Calculated properties

Task: estimate the HISS result for copper substituting for indium together with added hydrogen near the amorphous HfO2/amorphous In2O3 interface (depth in a-In2O3 = 3.2 Å, relative to interface 1) (remark: one site in one model; includes a wider rearrangement of the stack; its depth differs with its charge; not checked against measurements).
Answer: energy gain on capture of a free H atom (positive if bound) without change of the charge state +3 5.08 eV, energy gain on capture of a free H atom (positive if bound) without change of the charge state +2 4.72 eV, energy gain on capture of a free H atom (positive if bound) without change of the charge state +1 4.44 eV, energy gain on capture of a free H atom (positive if bound) without change of the charge state 0 5.44 eV, binding energy of H relative to a free H atom (positive if bound), Fermi level at midgap of amorphous In2O3 4.99 eV and energy required to remove the H atom to a free atom, with the Fermi level at the CBM of amorphous In2O3 4.02 eV

Task: estimate the r²SCAN result for Fe on Ga's site with added H near the interface of Si3N4 on the polar faces of GaN (3.2 Å into the GaN from interface 1, the Ga face, (0001), of GaN against Si3N4) (remark: one site in one model; its depth differs with its charge; not checked against measurements).
Answer: energy gain on capture of a free H atom (positive if bound) without change of the charge state 0 2.22 eV, energy gain on capture of a free H atom (positive if bound) without change of the charge state -1 1.32 eV, energy released on binding a free H atom with the Fermi level in the middle of the GaN band gap 2.22 eV and Eb vs. free H atom (EF = Ec of GaN, > 0 if bound) 2.07 eV

Q: What does r²SCAN give for a Si dangling bond (backed by two Si and one O) with added H near the interface of SiO2 on Si(001) under 1.5% biaxial tension (0.8 Å into the Si from interface 2) (remark: one site in one model; a lower structure may be missing; the same calculation in HSE06 missed its lab check)?
A: The energy gain on capture of a free H atom (positive if bound) without change of the charge state 0 is 3.40 eV, the Eb vs. free H atom (EF = EV of Si, positive if bound) is 3.22 eV, the energy required to remove H as a free atom with EF at the center of the Si bandgap is 3.40 eV and the binding energy relative to an isolated H atom with the Fermi level at the Si conduction band minimum (positive = bound) is 3.40 eV.

Task: estimate the HISS result for In on Si's site with added H near the interface of pseudomorphic Si0.75Ge0.25 on Si(001) (3.4 Å from interface 1 on the Si0.75Ge0.25 side) (remark: one site in one model; not checked against measurements).
Answer: energy gain on capture of a free H atom (positive if bound) without change of the charge state 0 2.36 eV, energy cost of removing the bound H as a free atom with the Fermi energy at the valence band edge Ev of Si0.75Ge0.25 2.36 eV, energy released on binding a free H atom with the Fermi level in the middle of the Si0.75Ge0.25 band gap 1.80 eV and Eb vs. free H atom (EF = Ec of Si0.75Ge0.25, > 0 if bound) 1.21 eV